Calculated properties

AuCu2Sn3 in R-3, (11-20) surface, 3.6 Å film | HSE06 | WF: 4.4 eV
InPdPtY (110) in F-43m, d_slab = 7.1 Å | PBEsol | WF: 3.8 eV
MnAl6Si2 in P-62m, (10-10) surface, 11.8 Å film | LDA | WF: 3.8 eV
Ag2Y3Si4 (010) in C2/m, d_slab = 6.3 Å | PBEsol | WF: 3.9 eV
Sc4NS (010) in C2/m, d_slab = 8.4 Å | HSE06 | WF: 3.1 eV
TaHfS3Se, isolated sheet | BEEF-vdW (remark: doubtful) | WF: 5.4 eV
TiHfTe4 in P2/m, isolated sheet, layer count 2 | r2SCAN | WF: 4.9 eV
GaCu2Ti3 (110) in P4/mmm, d_slab = 7.9 Å | optB86b-vdW | WF: 4.1 eV
La4GeSb, (001) thin film, about 9 Å thick, orientation given in the ordered crystal's axes, with phosphorus in place of the outermost antimony | LDA | WF: 3.4 eV
CrCo2 in Cmcm, (010) surface, 6.4 Å film | PBEsol | WF: 5.2 eV
Ni2Co3Fe2 (100) in C2/m, d_slab = 3.8 Å | TM | WF: 4.3 eV
Ti2NbC3 (10-10) in P-3m1, d_slab = 13.3 Å | r2SCAN+SOC | WF: 4.0 eV
hcp Ru in P63/mmc, (10-11) surface, 10.2 Å film | LDA | WF: 5.3 eV; vs experimental value: Ru (P63/mmc): work function 4.66 eV
GaZr4Si, (101) thin film, about 8 Å thick, orientation given in the ordered crystal's axes, with cadmium in place of the outermost gallium | PBEsol | WF: 3.7 eV
CuRh8 (100) in I4/mmm, d_slab = 8.0 Å | r2SCAN+D3(BJ) | WF: 4.4 eV
NiIrCaP2 (100) in I-4m2, d_slab = 3.9 Å | TM | WF: 3.8 eV
ZrYP2 (10-10) in R-3m, d_slab = 6.6 Å | PBEsol | WF: 3.8 eV
AuHf6As2 (10-10) in P-62m, d_slab = 6.4 Å | SOGGA | WF: 3.9 eV
LaNi2Zn5 in Immm, (010) surface, 10.8 Å film | r2SCAN+rVV10 | WF: 3.9 eV
InAu2SnBi in C2/m, (010) surface, 4.4 Å film | LDA | WF: 4.1 eV
TaLaSi3, (11-20) thin film, about 9 Å thick, orientation given in the ordered crystal's axes, with tin in place of the outermost silicon | PBEsol | WF: 4.2 eV
IrNb2Si2 (100) in P4/mbm, d_slab = 6.1 Å | r2SCAN | WF: 4.5 eV
Ag2CaSr (110) in P4/mmm, d_slab = 10.6 Å | r2SCAN+D3(BJ)-ATM | WF: 2.6 eV
NbHf2CN2 (110) in I4mm, d_slab = 11.2 Å | r2SCAN | WF: 2.7 eV